DFT results

formula & symmetry & functional & remark & energy of mixing from ZrSi and ZrGe in the Pnma structure [meV/atom] \\
\hline
ordered ZrSi0.5Ge0.5 & #31 & TM & doubtful: it includes the strain energy of another functional's geometry & 9.466 \\